Simulation summary

- MnFe₂Pt₃Ni₆ in Pmm2, no. 25, Li atom occupying a Ni lattice site (LiNi) (site 1 of 6), dopant: Li, 16.7%: DFT-PBEsol lattice constant a 3.634 Å, lattice constant b 3.593 Å, lattice constant c 11.10 Å, mean distance from the doped site to its 12 nearest neighbours 2.593 Å, change in volume per atom 0.366 %
- Sn2Si3C5 in R3m, Bi substituting for Si (site 2 of 3), 1 in 9: DFT-PBEsol lattice constant a 3.330 Å, lattice constant c 40.60 Å, mean distance from the doped site to its 4 nearest neighbours 2.300 Å, change in volume per atom 3.820 %
- BaPbTi₂O₆ in P4mm, no. 99: DFT-PBEsol lattice constant a 3.935 Å, lattice constant c 8.046 Å, density 7.146 g/cm³, mean distance to the nearest neighbour 2.066 Å, mean distance from Pb to its 12 nearest neighbours 2.791 Å
- PbSnO2 in P4mm: rev-vdW-DF2 lattice constant a 3.921 Å, lattice constant c 4.938 Å, density 7.830 g/cm³, mean distance to the nearest neighbour 2.259 Å, mean spacing of the layers 4.938 Å
- La3Pt3Bi4 in I-43d: DFT-r2SCAN lattice constant a 10.23 Å
- V6SnSi in Pm-3: DFT-PBE lattice constant a 4.835 Å, density 6.646 g/cm³, mean distance to the nearest neighbour 2.371 Å, mean distance from Sn to its 12 nearest neighbours 2.739 Å
- MnFe in Pm3̄m, no. 221, Zn atom occupying a Mn lattice site (ZnMn), dopant: Zn, 12.5%: DFT (LDA) lattice constant a 2.746 Å, mean distance from the doped site to its 8 nearest neighbours 2.420 Å, change in volume per atom 0.460 %
- Cu (copper) in Fm3̄m, no. 225: DFT-PBEsol lattice constant a 3.567 Å, density 9.303 g/cm³, mean distance to the nearest neighbour 2.522 Å, shortest distance between two atoms 2.522 Å [experimental value: a = 3.61 Å (cubic), density = 8940 kg/m³, or 8.94 g/cm³ (annealed)]
- RuIr₂ in P3̄m1, no. 164: DFT-PBE lattice constant a 2.719 Å, lattice constant c 6.686 Å, density 18.84 g/cm³, mean distance to the nearest neighbour 2.697 Å, shortest distance between two atoms 2.697 Å
- Nb2C in Pnma, P substituting for C, 1 in 8: DFT-r2SCAN lattice constant a 11.10 Å, lattice constant b 3.133 Å, lattice constant c 4.999 Å, mean distance from the doped site to its 6 nearest neighbours 2.353 Å, change in volume per atom 3.011 %
- LiCuS in P4₂/mmc, no. 131: DFT-PBEsol lattice constant a 3.940 Å, lattice constant c 5.372 Å, density 4.083 g/cm³, mean distance to the nearest neighbour 2.384 Å, shortest distance between two atoms 2.384 Å
- rocksalt yttrium monoarsenide, P atom occupying an As lattice site (PAs), site fraction 1/16: DFT-r2SCAN lattice constant a 5.816 Å, mean distance from the doped site to its 6 nearest neighbours 2.878 Å, change in volume per atom -0.451 %